Pt(CH$_3$)$_2$* → Pt(CH$_3$)* + CH$_3$* reaction on silicon-terminated PtSi(011) (axes b < a < c) by rev-vdW-DF2 (remark: the barrier may be too low, as DFT didn't follow the whole path; an earlier saddle may be higher) → Pt-C distance in the transition state (breaking bond) 3.02 Å, magnitude of the transition state's imaginary frequency (rigid slab) 22 cm-1, net Bader charge on the adsorbate in the transition state -1.31 e, zero-point correction to the forward barrier -0.03 eV